crystal; symmetry; system; theory; remark; highest Γ-point phonon frequency [cm^-1]
hexagonal ZrAuGa; P63/mmc; -; HSE06 hybrid DFT; without LO-TO splitting; 219
tetragonal SnSiSe; P4/nmm; -; GGA-PBEsol; without LO-TO splitting; 254
HfTaSi; P-62m; -; PET-OMat-S (machine-learned potential); without LO-TO splitting; 448
C6H14N4O4Te2; P-1; -; rVV10; without LO-TO splitting; 3417
trigonal Nb3WAl2B2; P3m1; -; PET-OMat-S (machine-learned potential); without LO-TO splitting; 660
monoclinic Fe3CoMn2; C2/m; -; GGA-PBEsol; "doubtful; without LO-TO splitting"; 276
tetragonal Ti2WMn3; P4/mmm; -; GGA-PBEsol; without LO-TO splitting; 332
In3Ga2P2Bi3; R3m; -; PET-OMat-S (machine-learned potential); without LO-TO splitting; 293
Fe3Pt4Ga; Pmmm; -; PET-OMat-S (machine-learned potential); without LO-TO splitting; 251
tetragonal Sc4Sb2PTe; P4/mmm; -; GGA-PBEsol; without LO-TO splitting; 259
orthorhombic Al4ZrGeO10; Amm2; -; SevenNet-l3i5 (machine-learned potential); without LO-TO splitting; 843
tetragonal La2CrAlO6; P4/mmm; -; CHGNet 0.3.0 (machine-learned potential); "not the ground state; without LO-TO splitting"; 717
tetragonal Ti2CoAl5; P4/mmm; -; GGA-PBEsol; without LO-TO splitting; 394
orthorhombic Mn4GaZn; Cmmm; -; SevenNet-l3i5 (machine-learned potential); without LO-TO splitting; 281
trigonal ZrHfGaC; P3m1; -; MACE-MPA-0 (machine-learned potential); without LO-TO splitting; 455
triclinic C14H16Ag2N6O8; P-1; at 4 GPa; HSE06+D3(BJ); without LO-TO splitting; 3290
TiRh4Zn2Ge; P4/mmm; -; GGA-PBEsol; without LO-TO splitting; 288
ZrPt5Co2; I4/mmm; -; SevenNet-l3i5 (machine-learned potential); without LO-TO splitting; 248
rhombohedral Sc8ZrN6; R-3; -; GGA-PBEsol; without LO-TO splitting; 544
tetragonal WAg7; I4/mmm; -; PET-OMat-S (machine-learned potential); without LO-TO splitting; 170
monoclinic TaIr5; C2/m; -; DFT-LDA; without LO-TO splitting; 185
rhombohedral Hg3ZnSe2Te2; R3m; -; DFT-LDA; without LO-TO splitting; 213
Mg3CdO4; R-3m; -; MACE-MPA-0 (machine-learned potential); without LO-TO splitting; 573
cubic BaPbSnBiO6; F-43m; -; MACE-MPA-0 (machine-learned potential); without LO-TO splitting; 664